Calculated properties

* NiAg2Cu4 (space group I4mm), at 4 gigapascals: DFT-PBEsol density of states within about 0.2 eV of the Fermi level 0.349 states/eV per atom
* wurtzite AlAs, same cell size and shape as GaAs: DFT-r2SCAN hole mass (harmonic mean over directions) 0.329 m_e, shear modulus (Hill average) 44.10 GPa, Young's modulus (Hill average) 111.3 GPa, elastic constant C11 143.4 GPa, elastic constant C12 53.19 GPa; vs expt.: unstrained AlAs (F-43m): shear modulus 42.4 GPa, Young's modulus 116 GPa